AlBN2 [P3m1], neutral N vacancy (next to 1 B), 36-atom cell, from the pure elements / PBEsol / formation energy 4.63 eV
In2Ga3P2Sb3 [Cm], neutral P vacancy (next to 3 Ga and 1 In), 30-atom cell, from the pure elements / OFR2 (remark: doubtful: it includes the strain energy of another functional's geometry) / formation energy 2.37 eV
Sr4Sb3 [I-43d], neutral Sb-on-Sr antisite, 28-atom cell, Sr-rich / LDA / formation energy 4.85 eV
CrIr3 [P63/mmc], neutral Ir vacancy, 24-atom cell, Ir-rich / PET-OMat-S (machine-learned potential) / formation energy 2.54 eV
Sr2MgAg4Ga3 [P-4m2], neutral Mg-on-Ag antisite (site 1 of 3), 30-atom cell, from the pure elements / optB88-vdW (remark: doubtful: it includes the strain energy of another functional's geometry) / formation energy 0.02 eV
Tl2PbHfS4 [No. 15], neutral Pb_Tl, 32-atom supercell, elemental reference states / r2SCAN+rVV10 / formation energy 1.07 eV
Sc8Ta [No. 139], neutral Sc_i, supercell size: 27 atoms, chemical potential limit: Ta-rich / HSE06 (remark: doubtful: it includes the strain energy of another functional's geometry) / formation energy 2.69 eV
trigonal CsRb3K2Bi2 [P3m1], neutral potassium-on-rubidium antisite (next to 4 Bi, 1 Cs, 3 K and 3 Rb), 32-atom supercell, referenced to the pure elements / mBEEF (remark: doubtful: it includes the strain energy of another functional's geometry) / formation energy -0.02 eV
ordered Mg0.75Cd0.125Zn0.125O [No. 12], neutral F_i, 32-atom supercell, elemental reference states / LDA (remark: doubtful: it includes the strain energy of another functional's geometry) / formation energy 0.05 eV
La2Rh3ZnGe4 [P-4m2], neutral Ge vacancy (site 3 of 3), 30-atom cell, from the pure elements / optB88-vdW (remark: doubtful: it includes the strain energy of another functional's geometry) / formation energy 1.16 eV
USbTe [P4/nmm], neutral Sb-on-Te antisite, 24-atom cell, from the pure elements / BEEF-vdW / formation energy 1.13 eV
Ta2ReS5Se [Cm], neutral S-on-Se antisite, 36-atom cell, from the pure elements / r2SCAN+D3(BJ) / formation energy -0.52 eV
SrMg11Ni [No. 12], neutral V_Mg (next to 12 Mg, 1 Ni and 1 Sr), 52-atom supercell, elemental reference states / PBEsol / formation energy 0.88 eV
WRh7 [Fm-3m], neutral Rh vacancy (next to 12 Rh), 32-atom cell, Rh-rich / r²SCAN (remark: doubtful) / formation energy 1.86 eV
Zr4ZnGa [No. 124], neutral Zr_Zn, 24-atom supercell, elemental reference states / PBEsol / formation energy 1.07 eV
Sr2TiPd3As4 [No. 115], neutral Sr_Ti, 40-atom supercell, elemental reference states / vdW-DF3-opt2 (remark: doubtful: it includes the strain energy of another functional's geometry) / formation energy 0.14 eV